Simulation summary

| compound | symmetry | system | functional | result |
|---|---|---|---|---|
| MoSiC2 | P63mc | - | DFT-r2SCAN | lowest Γ-point phonon frequency excluding acoustic modes (imaginary reported as negative) 86.15 cm-1 |
| LiCu₇O₄ | C2/m, #12 | - | DFT-HSE06 | theoretical band gap 2.43 eV |
| CrCTe | Pmn2₁, #31 | ε_biax = -2% in the (010) plane | DFT (LDA) | N(E) within ~0.2 eV of EF 0.410 states/eV per atom; spin polarization near EF 56.61 %; largest atomic spin magnetic moment 2.537 μB |
| CaH₂O₂ | P-3m1, #164 | ε_biax = -0.75% in the (0001) plane | rSCAN | hole conductivity effective mass (directional harmonic mean) 1.306 m_0 |
| MgCrO₃ | Pm-3m, #221 | - | DFT-PBEsol | N(E) within ~0.2 eV of EF 0.707 states/eV per atom; spin polarization near EF 68.64 %; largest atomic spin magnetic moment 1.289 μB |
| Ga2AlN3 | P3m1 | +1.5% uniaxial strain along [11-20] | DFT (LDA) | ε(0) 9.4 |
| InTe | - | sheet, -1% biaxial strain in its plane | HSE03 | theoretical band gap 2.03 eV |
| Zr6Al2CO | C2/m | - | DFT (LDA) | volume per atom 16.8 A^3/atom |